First-principles data

Formula	Method	Remark	Result
a-Nb0.7Al0.3O2.2 on a monolayer tungsten diselenide substrate	dielectric-dependent PBE0	a learned potential made the glass; this method failed its lab check	calculated electronic band gap of the insulating layer 5.798 eV
Pt(111) on Ta-ended TaB2(0001) (aluminium diboride structure)	r²SCAN+rVV10	this method failed its lab check	work of separation (WoS) 6.04 J/m²; adhesion work (no more than twice the surface energy of the metal) 4.20 J/m²; wetting angle 0 degrees